DFT results

Formula; Space group; Functional; Remark; Total magnetic moment per atom [μB/atom]
NiTi2NbN5; Cm; r2SCAN; -; 0.00
Fe4 Ni2 Pt1; Cmmm, orthorhombic; r2SCAN; -; 1.93
Co1 Fe1 Ir2; I-4m2, tetragonal; r2SCAN; the magnetic order is undecided; 1.19
Cl1 Fe2 O10 P3; C2, monoclinic; r2SCAN; -; 0.00
I4 N2 O4 Sc2 Zr3; P-3m1, trigonal; r²SCAN+rVV10; -; 0.00
La2 O12 S2 Te2; P21/c, monoclinic; r²SCAN+rVV10; -; 0.00
Be2 Co1 Li1 Pd2; P4/mmm, tetragonal; r2SCAN; -; 0.00
NiAg3; P4/nmm; r2SCAN; the magnetic order is undecided; 0.15
F6 Nb1 Sn1; C2/m, monoclinic; r²SCAN+rVV10; -; 0.00
Ba1 Bi1 In2 Sb1; R-3m, rhombohedral; r²SCAN+rVV10; -; 0.00
SrNi4ZnP3; Cmcm; r2SCAN; -; 0.00
Hf3O4; P21; r2SCAN; -; 0.00
Cu2 O5 Ru1; Imma, orthorhombic; r2SCAN; -; 0.00
Cu1 La2 Mn1 O6; P-1, triclinic; r²SCAN+rVV10; -; 0.00
S4 Si3; P212121, orthorhombic; r2SCAN; -; 0.00
Co1 Rh1 Sn1 V1; F-43m, cubic; r2SCAN; -; 0.75